First-principles data

With r²SCAN, we obtain for Ta₂CoNi₃ (R-3m) a density of electronic states g(E) within roughly 0.2 eV on either side of the Fermi level of 1.160 states/eV per atom.

With optB88-vdW, we obtain for B19 TiPd (under +3.38% shear between [001] and [100]) a density of electronic states g(E) within roughly 0.2 eV on either side of the Fermi level of 1.236 states/eV per atom, a Fermi velocity averaged over the Fermi surface of 2.866 10⁵ m/s, an energy difference ΔE with respect to the unstrained lattice of 1.560 meV/atom and a shear stress τ of 1.037 GPa.

Calculations on MgTaCu₂ (Pmmm) with HSE03+SOC yield a density of electronic states g(E) within roughly 0.2 eV on either side of the Fermi level of 0.510 states/eV per atom and a Fermi velocity averaged over the Fermi surface of 6.225 10⁵ m/s.

Calculations on MgRhNi2C (P4/mmm) (on the lattice of MgCoNi2C) with DFT-LDA yield a density of electronic states g(E) within roughly 0.2 eV on either side of the Fermi level of 0.440 states/eV per atom and a maximum local spin moment of 0.000 Bohr magnetons.

With AM05, we obtain for TiRhPt (Imm2) a density of electronic states g(E) within roughly 0.2 eV on either side of the Fermi level of 1.095 states/eV per atom and a Fermi velocity averaged over the Fermi surface of 2.614 10⁵ m/s.

With HSE, we obtain for CaZrB4 (P6/mmm) a density of electronic states g(E) within roughly 0.2 eV on either side of the Fermi level of 0.202 states/eV per atom, a VRH shear modulus G of 166.8 GPa, a Young's modulus (Voigt–Reuss–Hill average) of 379.8 GPa, a C11 of 452.3 GPa, a C12 of 50.42 GPa and a C13 of 57.77 GPa.

Calculations on LuScAsTe (R3m) with r²SCAN yield a density of electronic states g(E) within roughly 0.2 eV on either side of the Fermi level of 0.482 states/eV per atom, a Fermi velocity averaged over the Fermi surface of 3.932 10⁵ m/s, an orientationally averaged unscreened plasma frequency of 3.047 eV, a free-carrier plasma energy in the ab plane of 3.562 eV, a ħω_p,c of 1.571 eV and a (ρλ)_avg over directions of 22.57 10⁻¹⁶ Ω m².

With r²SCAN+D3(BJ)-ATM, we obtain for β-TiCu₃ (-3% [010] uniaxial strain, lateral dimensions fixed) a density of electronic states g(E) within roughly 0.2 eV on either side of the Fermi level of 0.607 states/eV per atom, an energy difference ΔE with respect to the unstrained lattice of 8.958 meV/atom and a longitudinal stress in uniaxial tension (+) or compression (−) of -8.054 GPa.

Calculations on C₃Si₅ (R3m) with MS-PBEl yield a density of electronic states g(E) within roughly 0.2 eV on either side of the Fermi level of 0.146 states/eV per atom.

Calculations on MoFe₂ScN (P4/mmm) (same cell size and shape as MoFe₂GaN) with DFT-LDA yield a density of electronic states g(E) within roughly 0.2 eV on either side of the Fermi level of 1.269 states/eV per atom, a spin polarization ratio near the Fermi energy of -37.86 % and a maximum local spin moment of 1.338 Bohr magnetons.

With HSE, we obtain for ScNbMoGa (P4mm) ((110) biaxial strain, ε = +0.5%) a density of electronic states g(E) within roughly 0.2 eV on either side of the Fermi level of 0.513 states/eV per atom, a Fermi velocity averaged over the Fermi surface of 4.170 10⁵ m/s, an energy difference ΔE with respect to the unstrained lattice of 0.342 meV/atom and an average of the two in-plane principal stresses (tension taken as positive) of 0.666 GPa.

With HSE, we obtain for Nb₄C₃ (I4/mmm) a density of electronic states g(E) within roughly 0.2 eV on either side of the Fermi level of 0.313 states/eV per atom.

Calculations on V3TaN (Pm-3m) with HSE yield a density of electronic states g(E) within roughly 0.2 eV on either side of the Fermi level of 0.681 states/eV per atom.

With GGA-PBEsol, we obtain for Sc3Co (P63/mmc) (on the lattice of Sc3Sn) (remark: doubtful: the cells may be in different spin or electronic states, so their differences needn't come from the stated change) a density of electronic states g(E) within roughly 0.2 eV on either side of the Fermi level of 1.689 states/eV per atom.

With r²SCAN, we obtain for ordered W₀.₅Mo₀.₅Pt (Pmmm) (same cell size and shape as WMoRh₂) a density of electronic states g(E) within roughly 0.2 eV on either side of the Fermi level of 0.879 states/eV per atom, an orientationally averaged unscreened plasma frequency of 6.049 eV and a (ρλ)_avg over directions of 7.436 10⁻¹⁶ Ω m².

Calculations on Zn₂Sc₆O (Fm-3m) with r²SCAN yield a density of electronic states g(E) within roughly 0.2 eV on either side of the Fermi level of 0.863 states/eV per atom.

With HISS, we obtain for ZrSi₂CGe₂ (Imm2) ((100) biaxial strain, ε = +1.5%) a density of electronic states g(E) within roughly 0.2 eV on either side of the Fermi level of 0.284 states/eV per atom and an average of the two in-plane principal stresses (tension taken as positive) of 3.872 GPa.

With SCAN, we obtain for FeB (P-6m2) ((11-20)-plane biaxial strain: +2.25%, cell clamped out of plane) a density of electronic states g(E) within roughly 0.2 eV on either side of the Fermi level of 0.424 states/eV per atom, a Fermi velocity averaged over the Fermi surface of 3.771 10⁵ m/s, an energy difference ΔE with respect to the unstrained lattice of 18.62 meV/atom and an average of the two in-plane principal stresses (tension taken as positive) of 16.17 GPa.

With WC, we obtain for ZrCu₂Cd (Fm-3m) (same cell size and shape as ZrCu₂Ga) a density of electronic states g(E) within roughly 0.2 eV on either side of the Fermi level of 0.331 states/eV per atom and a Fermi velocity averaged over the Fermi surface of 5.706 10⁵ m/s.

Calculations on GdTeSe2O (P4/nmm) with HSE yield a density of electronic states g(E) within roughly 0.2 eV on either side of the Fermi level of 0.116 states/eV per atom, a spin polarization ratio near the Fermi energy of 0.18 % and a maximum local spin moment of 6.881 Bohr magnetons.

Calculations on ordered Hf₁.₅Ti₀.₅Pd (P4mm) ((001) biaxial strain, ε = -2.4%) with TM yield a density of electronic states g(E) within roughly 0.2 eV on either side of the Fermi level of 0.709 states/eV per atom and an average of the two in-plane principal stresses (tension taken as positive) of -2.439 GPa.

With SOGGA, we obtain for Ru (R-3m) a density of electronic states g(E) within roughly 0.2 eV on either side of the Fermi level of 0.832 states/eV per atom and a Fermi velocity averaged over the Fermi surface of 5.540 10⁵ m/s.

Calculations on Cu₃PSe₄ (P-43m) ((001) biaxial strain, ε = -1%) with DFT-LDA yield a density of electronic states g(E) within roughly 0.2 eV on either side of the Fermi level of 0.362 states/eV per atom.

With rMS-RPBEl, we obtain for Ti₂Au (I4/mmm) a density of electronic states g(E) within roughly 0.2 eV on either side of the Fermi level of 0.428 states/eV per atom and a Fermi velocity averaged over the Fermi surface of 4.148 10⁵ m/s.

With r²SCAN, we obtain for NiAs-type AlAs a density of electronic states g(E) within roughly 0.2 eV on either side of the Fermi level of 0.155 states/eV per atom and a Fermi velocity averaged over the Fermi surface of 7.128 10⁵ m/s.

Calculations on ZrNbMo₂N₄ (Pmm2) with DFT-LDA yield a density of electronic states g(E) within roughly 0.2 eV on either side of the Fermi level of 0.302 states/eV per atom.

With HSEsol, we obtain for TiN (P6₃/mmc) (P63/mmc symmetry prior to optimization) a density of electronic states g(E) within roughly 0.2 eV on either side of the Fermi level of 0.389 states/eV per atom and a Fermi velocity averaged over the Fermi surface of 6.055 10⁵ m/s.

Calculations on Cu₃Au₂Sn (C2/m) ((010) biaxial strain, ε = -2%) with DFT-LDA (remark: doubtful: it relaxed to a cell whose proportions differ from the given one's by over 8%) yield a density of electronic states g(E) within roughly 0.2 eV on either side of the Fermi level of 0.281 states/eV per atom, an energy difference ΔE with respect to the unstrained lattice of 2.458 meV/atom and an average of the two in-plane principal stresses (tension taken as positive) of -1.407 GPa.

With MS2, we obtain for BaZnGa (P6₃/mmc) (same cell size and shape as SrZnGa) a density of electronic states g(E) within roughly 0.2 eV on either side of the Fermi level of 1.115 states/eV per atom.

Calculations on RuPb₄P₄ (P1) with GGA-PBEsol yield a density of electronic states g(E) within roughly 0.2 eV on either side of the Fermi level of 0.238 states/eV per atom.

Calculations on CaScPt₂Ga₂ (P-3m1) with r²SCAN yield a density of electronic states g(E) within roughly 0.2 eV on either side of the Fermi level of 0.531 states/eV per atom, an orientationally averaged unscreened plasma frequency of 5.196 eV, a free-carrier plasma energy in the ab plane of 5.753 eV, a ħω_p,c of 3.849 eV, a (ρλ)_avg over directions of 11.56 10⁻¹⁶ Ω m² and a bulk resistivity × MFP, basal plane of 9.591 10⁻¹⁶ Ω m².

Calculations on PbSi₂CGe₂ (P3m1) ((11-20) biaxial strain, ε = +1%) with r²SCAN yield a density of electronic states g(E) within roughly 0.2 eV on either side of the Fermi level of 0.048 states/eV per atom, an energy difference ΔE with respect to the unstrained lattice of 2.362 meV/atom and an average of the two in-plane principal stresses (tension taken as positive) of 1.831 GPa.